DFT results

[LAK on r2SCAN geometries] a-GaZnO (Ga:Zn = 1:5), Zn atom (with a share of the trapped electrons; neighbours O at 1.95 and 1.99 Å; nearest metal Zn at 2.39 Å; 1.36 Å from the defect) at an O vacancy (charge 0; the missing O was bonded to 4 Zn; nearest metals Zn at 1.4 Å, Zn at 1.9 Å, Zn at 1.9 Å, Ga at 3.3 Å and Zn at 3.5 Å) (remark: such values missed their lab check; a learned potential made the glass): ⁶⁷Zn quadrupolar coupling constant C_Q = 39.8 MHz, EFG asymmetry parameter η = 0.78
[r2SCAN with semicore states] a-InZnO (In:Zn = 1:3), Zn atom (bonded to 4 O at 1.93 to 2.02 Å) (the higher in coupling of 2 such), defect-free, melt-quenched sample 1 (remark: such values missed their lab check; a learned potential made the glass): ⁶⁷Zn quadrupolar coupling constant C_Q = 17.4 MHz
[DFT-r2SCAN] amorphous InGaZnO4, Zn atom (bonded to 4 O; 2.56 Å from the defect) at an O vacancy holding two H (charge 0; as two H on metals; the missing O was bonded to 3 In and 1 Zn; nearest metals In at 1.8 Å, Zn at 2.0 Å, In at 2.2 Å, In at 2.6 Å and Ga at 3.5 Å) (remark: such values missed their lab check; a learned potential made the glass; includes a lasting rearrangement of the glass): ⁶⁷Zn quadrupolar coupling constant C_Q = 41.0 MHz, EFG asymmetry parameter η = 0.77
[DFT-r2SCAN] amorphous oxide with a metal composition of In:Ga:Zn = 1:3:2, Zn atom (bonded to 5 O; 3.94 Å from the defect) at an O vacancy holding one H (charge -1; as H on metal; the missing O was bonded to 1 In and 2 Ga; nearest metals Ga at 1.8 Å, Ga at 2.0 Å, Ga at 2.8 Å, In at 3.0 Å and Zn at 3.3 Å) (remark: such values missed their lab check; a learned potential made the glass; metals trap two of the electrons, and in HSE06 such forms are almost never as stable as charge +1; includes a lasting rearrangement of the glass): ⁶⁷Zn quadrupolar coupling constant C_Q = -13.7 MHz, EFG asymmetry parameter η = 0.47
[r2SCAN with semicore states] a-InZnO (In:Zn = 1:5), Zn atom (bonded to 4 O at 1.96 to 2.01 Å), defect-free, melt-quenched sample 2 (remark: such values missed their lab check; a learned potential made the glass; the sign means little, as η is near 1): ⁶⁷Zn quadrupolar coupling constant C_Q = -15.5 MHz
[LAK on r2SCAN geometries] amorphous oxide with a metal composition of In:Ga:Zn = 1:1:2, Zn atom (bonded to 4 O at 1.89 to 2.01 Å), defect-free, melt-quenched sample 3 (remark: such values missed their lab check; a learned potential made the glass): ⁶⁷Zn quadrupolar coupling constant C_Q = 18.5 MHz
[HSE06 on r2SCAN geometries] amorphous In-Ga-Zn oxide (In:Ga:Zn = 2:1:2), Zn atom (bonded to 4 O at 1.92 to 2.07 Å), defect-free, quenched sample 1 (remark: such values missed their lab check; a learned potential made the glass): ⁶⁷Zn quadrupolar coupling constant C_Q = -23.7 MHz
[HSE06 on r2SCAN geometries] amorphous In-Ga-Zn oxide (In:Ga:Zn = 1:1:4), Zn atom (bonded to 4 O at 1.89 to 1.98 Å), defect-free, quenched sample 3 (remark: such values missed their lab check; a learned potential made the glass): ⁶⁷Zn quadrupolar coupling constant C_Q = -13.8 MHz
[r2SCAN with semicore states] amorphous oxide with a metal composition of In:Ga:Zn = 1:3:6, Zn atom (bonded to 5 O at 1.97 to 2.47 Å), defect-free, melt-quenched sample 1 (remark: such values missed their lab check; a learned potential made the glass): ⁶⁷Zn quadrupolar coupling constant C_Q = -22.3 MHz
[HSE06 on r2SCAN geometries] amorphous oxide with a metal composition of In:Ga:Zn = 5:1:6, Zn atom (bonded to 5 O; 3.76 Å from the defect) at an O vacancy (charge 0; the missing O was bonded to 1 In and 3 Zn; nearest metals In at 1.5 Å, Zn at 1.8 Å, Zn at 1.9 Å, Zn at 2.6 Å and Zn at 3.0 Å) (remark: such values missed their lab check; a learned potential made the glass): ⁶⁷Zn quadrupolar coupling constant C_Q = 9.8 MHz
[HSE06 on r2SCAN geometries] amorphous oxide with a metal composition of In:Ga:Zn = 4:1:1, Zn atom (bonded to 4 O; to 5 O without the defect; 2.65 Å from the defect) at an O vacancy holding two H (charge +2; as one H on metal and a hydroxyl; the missing O was bonded to 2 In, 1 Ga and 1 Zn; nearest metals In at 1.6 Å, Ga at 2.4 Å, In at 2.5 Å, Zn at 2.8 Å and In at 3.7 Å) (remark: such values missed their lab check; a learned potential made the glass): ⁶⁷Zn quadrupolar coupling constant C_Q = 29.5 MHz
[HSE06 on r2SCAN geometries] amorphous In-Ga-Zn oxide (In:Ga:Zn = 2:1:1), Zn atom (bonded to 4 O; 3.41 Å from the defect) at interstitial H (charge -1; as a hydroxyl; nearest metals Ga at 2.3 Å, Ga at 2.4 Å, Zn at 2.6 Å, Zn at 2.6 Å and Zn at 2.6 Å) (remark: such values missed their lab check; a learned potential made the glass; it may ionize in a larger cell; metals trap two of the electrons, and in HSE06 such forms are almost never as stable as charge +1; the sign means little, as η is near 1): ⁶⁷Zn quadrupolar coupling constant C_Q = -17.8 MHz
[DFT-r2SCAN] amorphous oxide with a metal composition of In:Ga:Zn = 2:1:3, Zn atom (bonded to 4 O; 3.81 Å from the defect) at an O vacancy holding one H (charge +1; as H on metal; the missing O was bonded to 1 In, 2 Ga and 1 Zn; nearest metals Ga at 1.8 Å, Zn at 2.0 Å, Ga at 2.3 Å, In at 2.6 Å and In at 3.3 Å) (remark: such values missed their lab check; a learned potential made the glass): ⁶⁷Zn quadrupolar coupling constant C_Q = 17.2 MHz, EFG asymmetry parameter η = 0.59